[r2SCAN] amorphous InGaZnO4 (cooled at 270 K/ps), In atom (bonded to 6 O at 2.10 to 2.56 Å), defect-free, quenched sample 1 (remark: such values missed their lab check, which had only other elements; a learned potential made the glass): nuclear quadrupole interaction constant C_Q(¹¹⁵In) = 173 MHz, EFG asymmetry parameter η = 0.29